When TaFe3Co8Ga4 (space group #123) is calculated with r2SCAN, the incompressibility is 195 GPa.
We ran r2SCAN+rVV10 on ScPS4 (space group #2) and found that its modulus of elasticity in shear is 11.2 GPa and its E-modulus is 27.6 GPa.
When Mn8Rh7Cu (space group #221) is calculated with r2SCAN+rVV10, the D_calc is 9.28 g/cm^3, the energy relative to competing phases is -11 meV/atom, the cohesive energy per atom is 4.93 eV/atom and the D(EF) is 0.48 per eV per atom.
We ran r2SCAN on the Ti6Ni5Ga (1-22) surface (space group #2) and found that its E_surf is 1.9 J m-2.
When CrMnAsF (space group P2/m) is calculated with r2SCAN+rVV10, the formation energy from the elements is -1.2 eV/atom.
When VN (space group #215) (spin polarisation off) is calculated with r2SCAN, the D_calc is 6.26 g/cm^3, the cohesive energy per atom is 5.91 eV/atom and the D(EF) is 0.604 per eV per atom. Experiment gives VN (NaCl type, Fm-3m) a cohesive energy of 6.395 eV per atom. Experiment gives VN (rock-salt (B1), Fm-3m) a density of 6.13 g/cm³ (theoretical density from lattice constant).
We ran r2SCAN+rVV10 on Zn5B12Sb11 (space group #1) (spin polarisation off) and found that its formation energy from the elements is 0.0 eV/atom.
We ran HSE06 on La2AcMnPO3Te (space group #129) and found that its D_calc is 6.65 g/cm^3 and its energy relative to competing phases is 4 meV/atom.
When Co2TeBr2 (space group #119) is calculated with a test of r2SCAN+rVV10's magnetic order (no splitting calculated), the average altermagnetic spin splitting (HSE06) is 0.000 eV.
We ran r2SCAN on Mn2SiN3 (space group Cmc21) and found that its maximum on-site magnetic moment is 3.50 μB, its μ0M is 0.00 T, its magnitude of the spin polarization at the Fermi level is 0.00 % and its energy advantage of parallel spin alignment over the best alternative arrangement is -249 meV per magnetic atom.
When pyrite-type NiS2 (space group Pa-3) is calculated with r2SCAN+rVV10, the maximum on-site magnetic moment is 1.28 μB, the μ0M is 0.00 T and the energy advantage of parallel spin alignment over the best alternative arrangement is -91.6 meV per magnetic atom. Experimentally, it has an ordered moment of 1.17 μB (for Ni).
We ran r2SCAN on the β-MgMoO4 (110) surface (space group #12) and found that its E_surf is 0.3 J m-2.
When YPdF7 (space group #4) is calculated with r2SCAN, the D_calc is 4.39 g/cm^3, the energy relative to competing phases is 12 meV/atom and the cohesive energy per atom is 4.35 eV/atom.
When Mn3Ni (space group #123) is calculated with r2SCAN, the modulus of elasticity in shear is 39 GPa and the E-modulus is 104 GPa.
We ran r2SCAN+rVV10 on La2NbO4 (space group #87) and found that its volume is 17 Å^3/atom.
When the (110) surface of Fe7CoRh6 (space group P4/mmm) is calculated with r2SCAN, the E_surf is 2.1 J m-2.
We ran r2SCAN+rVV10 on AgCd2AlTe4 (space group #121) and found that its D_calc is 5.58 g/cm^3, its energy relative to competing phases is 1 meV/atom and its cohesive energy per atom is 2.91 eV/atom.
We ran r2SCAN on Th3Ga2P2 (space group #166) and found that its incompressibility is 107 GPa.
When MgZnMo2N4 (space group #164) is calculated with r2SCAN, the incompressibility is 270 GPa.
When CaFe8As25 (space group #200) is calculated with r2SCAN, the maximum on-site magnetic moment is 1.16 μB, the μ0M is 0.00 T, the magnitude of the spin polarization at the Fermi level is 0.00 % and the energy advantage of parallel spin alignment over the best alternative arrangement is -16.1 meV per magnetic atom.
When LiBiO2 (space group #129) is calculated with r2SCAN, the D_calc is 6.13 g/cm^3 and the cohesive energy per atom is 3.71 eV/atom.
We ran r2SCAN on the (001) surface of Fe5BeB2 (space group I4/mcm) and found that its WF is 4.6 eV.
When MnFeF6 (space group P21/c) is calculated with r2SCAN+U, the modulus of elasticity in shear is 34 GPa and the E-modulus is 70 GPa.
We ran r2SCAN+rVV10 on BiSc2F3 (space group #63) and found that its total magnetic moment per atom is 0.0 Bohr magnetons per atom.
We ran r2SCAN on Mn2Co2C (space group #123) and found that its incompressibility is 142 GPa.
We ran r2SCAN+rVV10 on WP2Se7 (space group #1) and found that its D_calc is 4.99 g/cm^3, its energy relative to competing phases is 41 meV/atom and its cohesive energy per atom is 3.62 eV/atom.
When BaIn2BiSb (space group #11) is calculated with r2SCAN+rVV10, the volume is 35 Å^3/atom.
We ran r2SCAN+rVV10 on K7Na7Ta2Nb12O28 (space group #147) and found that its volume is 12 Å^3/atom.
We ran r2SCAN+rVV10 on InSi2Sb (space group #4) and found that its volume is 27 Å^3/atom.
We ran r2SCAN on SrY2Te4 (space group #12) and found that its volume is 37 Å^3/atom.
When Ti4Ru3Cu3 (space group #6) is calculated with r2SCAN, the total magnetic moment per atom is 0.0 Bohr magnetons per atom.
We ran r2SCAN on WGaSi (space group P6222) and found that its volume is 14 Å^3/atom.